First-principles data

Within ωB97M-V//ωB97X-D3(BJ), gaseous TeH(NiPr2) (name: (diisopropylamido)hydridotellurium) is found to have a Te 5p character of the excess-electron orbital in the fragmented anion of 96 % and a √⟨r²⟩ for the orbital holding the added electron in the fragmented anion of 1.8 Å.